Calculations on a Zn atom (bonded to 4 O; 3.95 Å from the defect) at an O vacancy (charge 0; the missing O was bonded to 3 Ga; nearest metals Ga at 1.4 Å, Ga at 1.7 Å, Ga at 2.4 Å, Zn at 3.4 Å and Zn at 3.7 Å) in amorphous gallium-zinc oxide (1:2 Ga:Zn) with HSE06 on r²SCAN geometries (remark: such values missed their lab check; a learned potential made the glass; includes a lasting rearrangement of the glass) yield a ⁶⁷Zn NQCC (C_Q) of 31.7 MHz.